Within PBE+D3, Cu2O (Pn-3m) (+3% uniaxial strain along [111]) is found to have an energy relative to the unstrained cell of 0.119 meV/atom and a uniaxial stress, positive in tension of -0.022 GPa.